Simulation summary

optB88-vdW run on hexagonal Sr2AgAuP2 in P-6m2 (remark: doubtful: it includes the strain energy of another functional's geometry) finished: formation energy = -0.94 eV/atom
DFT-PBEsol run on rhombohedral Sn3Ge6Si in R3m, under biaxial strain of +0.5% in the (0001) plane finished: volume = 26.2 Å³/atom
PET-OMat-S (machine-learned potential) run on rhombohedral SnGeSe2 in R-3m, uniaxial [11-20] strain of +1.2% finished: volume = 25.3 Å³/atom
SevenNet-l3i5+D3(BJ) (machine-learned potential) run on rhombohedral LaYSc2O6 in R32 finished: formation energy = -3.57 eV/atom